First-principles data

When a wurtzite AlAs(10-10) slab (7.0 Å thick film) is calculated with DFT-PBE, the mean distance to the nearest neighbour is 2.429 Å, the distance between the film's outermost nuclei is 5.193 Å and the shortest distance between two atoms is 2.386 Å.
We ran DFT-PBEsol on a (110)-cut slab of Al1 Au1 Ga1 (thickness ~11 Å, Sn replacing the outermost Al atoms) and found that its mean distance to the nearest neighbour is 2.580 Å, its height between the outermost atoms is 9.444 Å and its distance from a replaced site to the nearest atom of the rest of the film is 2.727 Å.
We ran DFT-r2SCAN on a tetragonal Cd1 Ge1 Te4 Tl2(100) slab in I-42m, No. 121 (12.5 Å thick film) and found that its mean distance to the nearest neighbour is 2.864 Å, its distance between the film's outermost nuclei is 11.44 Å and its shortest distance between two atoms is 2.592 Å.
We ran DFT-PBE on a monoclinic C1 Ge2 Sn2(010) slab in Cm, No. 8 (7.9 Å thick film) and found that its mean distance to the nearest neighbour is 2.301 Å, its distance between the film's outermost nuclei is 7.615 Å and its shortest distance between two atoms is 1.936 Å.
When a free-standing 2D crystal of trigonal Mo1 Se1 Te1 in P-3m1, No. 164 (thickness of 2 layers) is calculated with PBE+D3(BJ), the mean distance to the nearest neighbour is 2.599 Å, the height between the outermost atoms is 10.27 Å and the mean spacing of the layers is 6.850 Å.
We ran DFT-PBE on a rhombohedral Hg1 Se1 Te1 Zn1(11-20) slab in R3m, No. 160 (8.8 Å thick film) and found that its mean distance to the nearest neighbour is 2.573 Å, its distance between the film's outermost nuclei is 7.638 Å and its shortest distance between two atoms is 2.452 Å.
When a monoclinic Cu1 Ni1 S2 Se2(110) slab in P2/m, No. 10 (8.7 Å thick film) is calculated with DFT-PBEsol, the mean distance to the nearest neighbour is 2.263 Å, the distance between the film's outermost nuclei is 7.139 Å and the shortest distance between two atoms is 2.106 Å.
We ran DFT-r2SCAN on a rhombohedral Ca1 O2 Zn1(11-20) slab in R-3m, No. 166 (6.4 Å thick film) and found that its mean distance to the nearest neighbour is 2.083 Å, its distance between the film's outermost nuclei is 5.136 Å and its shortest distance between two atoms is 1.977 Å.
When a free-standing 2D crystal of tetragonal Cd1 Mo1 O6 Te1 in P-42$_1$m, No. 113 (thickness of 2 layers) is calculated with r2SCAN+D3(BJ), the mean distance to the nearest neighbour is 1.863 Å, the height between the outermost atoms is 16.86 Å and the mean spacing of the layers is 9.064 Å.
We ran DFT-r2SCAN on the (110) surface of NaNO2 in Imm2 (15.2 Å film) and found that its mean distance to the nearest neighbour is 1.549 Å, its distance between the film's outermost nuclei is 12.72 Å and its shortest distance between two atoms is 1.257 Å.
We ran DFT-PBEsol on the (010) surface of Ru4CoNiAl6 in Cmmm (12.4 Å film) and found that its mean distance to the nearest neighbour is 2.509 Å, its distance between the film's outermost nuclei is 10.26 Å and its shortest distance between two atoms is 2.481 Å.
We ran DFT-PBEsol on the (100) surface of HfTiN in Cmmm (6.9 Å film) and found that its mean distance to the nearest neighbour is 2.097 Å, its distance between the film's outermost nuclei is 5.975 Å and its shortest distance between two atoms is 1.987 Å.
We ran DFT-PBEsol on a (0001)-cut slab of Sb (thickness ~7 Å, Bi replacing the outermost Sb atoms) and found that its mean distance to the nearest neighbour is 2.967 Å, its height between the outermost atoms is 5.357 Å and its distance from a replaced site to the nearest atom of the rest of the film is 2.967 Å.
We ran DFT-PBEsol on the (001) surface of Mn2CoO3 in Immm (17.8 Å film) and found that its mean distance to the nearest neighbour is 2.092 Å, its distance between the film's outermost nuclei is 16.30 Å and its shortest distance between two atoms is 2.014 Å.
When a (110)-cut slab of Nb1 Ru2 Ti1 (thickness ~9 Å, Co replacing the outermost Ru atoms) is calculated with DFT-PBEsol, the mean distance to the nearest neighbour is 2.530 Å, the height between the outermost atoms is 6.489 Å and the distance from a replaced site to the nearest atom of the rest of the film is 2.418 Å.
When a rhombohedral Al1 Cu1(11-20) slab in R-3m, No. 166 (8.3 Å thick film) is calculated with DFT-PBE, the mean distance to the nearest neighbour is 2.573 Å, the distance between the film's outermost nuclei is 7.113 Å and the shortest distance between two atoms is 2.494 Å.